Compound & System & Functional & Remark & Result \\
\hline
C11b WSi$_{2}$ with Sn substituted on W sites at the (112)[1$\bar{1}$0] symmetric tilt grain boundary & one solute atom per 0.82 nm² & PBEsol & not checked against measurements & solute-induced change in the work of separation per solute atom in the Rice-Wang model, lowest-energy site on either fracture surface (negative = embrittling) -3.42 eV \\
theta-phase CuAl$_{2}$, (112)[1$\bar{1}$0] symmetric tilt GB, Ag on Cu site & one solute atom per 0.83 nm² & RPBE & not checked against measurements; the fracture surfaces are metastable & Rice-Wang change in work of separation per solute atom, solute left in its as-cleaved position (negative if embrittling) -0.28 eV \\
S at the coincidence interface between Mo(110) and bilayer graphene & one solute atom per 1.12 nm², matched at 16:22 surface cells, rotated by 6.2°, graphene strained by -0.1% and -2.6% & RPBE+D4 & the same calculation in r2SCAN missed its lab check; an idealized interface, with no sites tried inside the graphene; its dispersion energy is unsure; its electronic state is unsure & Rice-Wang strengthening energy η per solute atom (η < 0 for embrittlement, solute on the graphene side after separation) 3.88 eV \\
C at the coincidence interface between Ru(0001) and bilayer graphene & one solute atom per 0.82 nm², matched at 13:16 surface cells, rotated by 13.9°, graphene strained by -1% and -1% & r2SCAN+rVV10 & the same calculation in r2SCAN missed its lab check; an idealized interface, with no sites tried inside the graphene & Rice-Wang strengthening energy η per solute atom (η < 0 for embrittlement, solute on the graphene side after separation) 5.10 eV \\